HSE06 predicts that the (10-10) surface of YAu4Zn3 in R-3m (5.1 Å film) has a density of electronic states g(E) within roughly 0.2 eV on either side of the Fermi level of 0.405 states/eV per atom.

GGA-PBEsol predicts that a (0001) film of Mg3La (about 8 Å thick, with Ca for the outermost La) (remark: doubtful) has a density of electronic states g(E) within roughly 0.2 eV on either side of the Fermi level of 0.920 states/eV per atom.

LDA gives the tetragonal Ga2NiRuCa (100) surface in I-4m2 (thickness t = 8.3 Å) a density of electronic states g(E) within roughly 0.2 eV on either side of the Fermi level of 0.565 states/eV per atom.

GGA-PBEsol gives tetragonal W5V4 in I4/mmm a density of electronic states g(E) within roughly 0.2 eV on either side of the Fermi level of 0.713 states/eV per atom.

r²SCAN-L gives monoclinic NiPdCo in C2/m a density of electronic states g(E) within roughly 0.2 eV on either side of the Fermi level of 0.909 states/eV per atom, a near-E_F spin polarization of -70.54 % and a highest spin moment of any atom of 1.911 Bohr magnetons.

r²SCAN predicts that a (100) thin film of AlZr2Si2 (approximately 8 Å thick, indexed in the ordered unit cell, with Sn on the outermost Al sites) has a density of electronic states g(E) within roughly 0.2 eV on either side of the Fermi level of 0.394 states/eV per atom.

r²SCAN predicts that a (111) film of TiRh3 (about 13 Å thick, with Co for the outermost Rh) (remark: doubtful) has a density of electronic states g(E) within roughly 0.2 eV on either side of the Fermi level of 0.842 states/eV per atom, a near-E_F spin polarization of -14.96 % and a highest spin moment of any atom of 1.843 Bohr magnetons.

r²SCAN gives the tetragonal Zn2Pd2Ca (100) surface in I4/mmm (thickness t = 6.1 Å) (remark: doubtful) a density of electronic states g(E) within roughly 0.2 eV on either side of the Fermi level of 0.372 states/eV per atom.